the gas-phase dissociative ionization e⁻ + IrBr3 → IrBr2 + Br⁺ + 2 e⁻ was studied in PBE0-D3(BJ)//ωB97X-D3(BJ) (remark: not checked against measurements), where its thermochemical threshold Eth(0 K) equals 13.91 eV.

the gas-phase dissociative electron attachment e⁻ + CuF(vtms) → Cu(vtms) + F⁻ (vtms: vinyltrimethylsilane) was studied in r²SCAN-D4//ωB97X-D3(BJ) (remark: not checked against measurements), where its thermochemical threshold Eth(0 K) equals 2.64 eV.

the process WOBr3(g) + e⁻ → WOBr2(g) + Br⁺(g) + 2e⁻ was studied in PBE0-D3(BJ)//ωB97X-D3(BJ) (remark: not checked against measurements; a ground state's spin is unsure), where its thermochemical threshold Eth(0 K) equals 14.96 eV.

the gas-phase dissociative ionization e⁻ + MoOCl(OH) → MoOCl⁺ + OH + 2 e⁻ was studied in PBE0-D3(BJ)//ωB97X-D3(BJ) (remark: not checked against measurements), where its thermochemical threshold Eth(0 K) equals 12.78 eV.

e + TaHCl2 → H + TaCl2+ + 2e (dissociative ionization, gas phase) was studied in PBE0-D3(BJ)//ωB97X-D3(BJ) (remark: not checked against measurements), where its thermochemical threshold Eth(0 K) equals 10.73 eV.

the gas-phase dissociative electron attachment e⁻ + CF3OCF=CF2 → CF3O + C2F3⁻ (parent molecule: perfluoro(methyl vinyl ether)) was studied in CCSD(T)//ωB97X-D3(BJ) (remark: not checked against measurements), where its thermochemical threshold Eth(0 K) equals 2.42 eV.

Within r²SCAN-D4//ωB97X-D3(BJ), the gas-phase dissociative electron attachment e⁻ + SnEtCl → SnCl⁻ + C2H5 (remark: not checked against measurements) is found to have a thermochemical threshold Eth(0 K) of 0.49 eV.

e + IrF3(NH2) → F + IrF2(NH2)+ + 2e (dissociative ionization, gas phase) was studied in B2GP-PLYP-D3(BJ)//ωB97X-D3(BJ) (remark: not checked against measurements; spin-contaminated), where its thermochemical threshold Eth(0 K) equals 12.56 eV.

Within PBE0-D3(BJ)//ωB97X-D3(BJ), the gas-phase ion-pair formation e⁻ + TiEtCl → TiCl⁻ + C2H5⁺ + e⁻ (remark: not checked against measurements) is found to have a thermochemical threshold Eth(0 K) of 9.65 eV.

Within CCSD(T)//ωB97X-D3(BJ), the gas-phase dissociative electron attachment e⁻ + SiMe2(NH2) → SiMe(NH2) + CH3⁻ (remark: not checked against measurements) is found to have a thermochemical threshold Eth(0 K) of 1.98 eV.

Within PBE0-D3(BJ)//ωB97X-D3(BJ), the gas-phase ion-pair formation e⁻ + SiH2(NEt2) → SiH(NEt2)⁺ + H⁻ + e⁻ (remark: not checked against measurements) is found to have a thermochemical threshold Eth(0 K) of 9.27 eV.

Within CCSD(T)//ωB97X-D3(BJ), the gas-phase dissociative electron attachment e⁻ + AlMe2(nPr) → AlMe2⁻ + nPr (remark: not checked against measurements) is found to have a thermochemical threshold Eth(0 K) of 2.37 eV.